| Crystal | System | Functional | Remark | O 1s XPS shift due to initial-state effects, measured from the substrate's own peak [eV] |
|---|---|---|---|---|
| hydroxylated hexagonal La<sub>2</sub>O<sub>3</sub>(0001) (10.0 OH/nm²) | O atom (in C4H13HfN2O; bonded to H and Hf; accepting an H bond from O) of the adsorbed product of the step O-Hf(NMe2)3* + H2O → O-Hf(NMe2)2(OH)* + HNMe2 (earlier: Hf(NMe2)4 binds at O-H and loses NMe2 as HNMe2), θ = 0.83 nm⁻² | r2SCAN ΔSCF on r2SCAN+rVV10 geometries | its lab check passed, but had no case like this; one of several forms of this termination; the surface is metastable, as it has a lower form; the substrate's O line converged slowly; the product may have lower forms | 0.54 |